Calculated properties

Bi3Th2Ca (Immm) by r²SCAN+rVV10 → shear modulus of elasticity 32 GPa, Young's modulus of elasticity 82 GPa
Bi2K (Fd-3m) by r²SCAN+rVV10 → theoretical density 7.17 g/cm^3, ΔE vs. competing phases -41 meV/atom, E_coh per atom 2.36 eV/atom, total density of states (TDOS) at EF 0.38 per eV per atom